Computed values

crystal  space group  case  method  remark  surface energy [J/m²]
Sc2SeS (11-20) surface  #160  film 10.9 angstroms in thickness  GGA-PBEsol  -  1.3
CaAg2S2 (11-20) surface  #164  film 8.3 angstroms in thickness  PET-OMat-S (machine-learned potential)  -  0.5
YCoRuGe2 (100) surface  #119  film 4.0 angstroms in thickness  r²SCAN  doubtful: it includes the strain energy of another functional's geometry  1.7
MgLaNi2P2  P-3m1  (11-20) surface, 4.0 Å film  GGA-PBEsol  -  1.2
Cs3TaO4 (100) surface  #121  film 9.2 angstroms in thickness  HSE  -  0.3
HgGeSe (110) surface  #31  film 9.9 angstroms in thickness  r²SCAN  doubtful: it includes the strain energy of another functional's geometry  0.2
Ag2Au2AsF (010) surface  #43  film 10.7 angstroms in thickness  GGA-PBEsol  -  0.3
Y2InSn2 (100) surface  #127  film 11.6 angstroms in thickness  r²SCAN  -  0.8